{"formula": "an isolated pair of neutral Rb and Cs atoms", "case": "lowest electronic state found, positive if the Cs end is positive", "xc": "scalar-relativistic r2SCAN", "μ(R = 2.4 Å) [D]": 1.02, "μ(R = 2.6 Å) [D]": 1.21, "μ(R = 2.8 Å) [D]": 1.32, "μ(R = 3 Å) [D]": 1.36, "μ(R = 3.25 Å) [D]": 1.38, "μ(R = 3.5 Å) [D]": 1.42}
{"formula": "gas-phase reaction TiCp2HMe → TiCp2 + CH4", "xc": "PBE0-D3(BJ)", "remark": "not checked against measurements", "reaction enthalpy at 298 K [kJ/mol]": -16.6, "ΔS of reaction at T = 298 K and p = 1 bar [J/(mol K)]": 156}
{"formula": "γ-indium monoselenide", "sg": "R3m", "case": "Al in an interstitial position, with the pure elements as reservoirs", "xc": "HSE06", "remark": "a lower state may be missing; the guest may have taken a host atom's site; not checked against measurements", "formation energy for EF in the middle of the band gap [eV]": 0.60, "lowest-formation-energy charge state at midgap [e]": 1, "formation energy in the +1 charge state with the Fermi level at the valence band maximum [eV]": 0.03}
{"formula": "(O₂)_i in low-density a-InGaZnO₄ (ρ = 5.24 g cm⁻³)", "case": "at a site beside a void where it rests at charge 0 as a triplet O2 molecule, with O bonded to no metal, and O bonded to no metal", "xc": "HSE06", "remark": "a learned potential made the glass; not checked against measurements, and a related check on crystals missed; one site in one model", "effective correlation energy U_eff [eV]": -0.10}